First-principles data

| formula | case | theory | remark | QCC C_Q for Zn-67 [MHz] |
|---|---|---|---|---|
| amorphous InGaZnO4 of low density (5.24 g/cm³) | Zn atom (bonded to 4 O; 1.95 Å from the defect) at an O vacancy (charge +2; the missing O was bonded to 2 In, 1 Ga and 1 Zn; nearest metals Zn at 1.9 Å, Ga at 2.0 Å, In at 2.3 Å, In at 3.1 Å and In at 3.6 Å) | LAK on r2SCAN geometries | such values missed their lab check; a learned potential made the glass; includes a lasting rearrangement of the glass | 28.5 |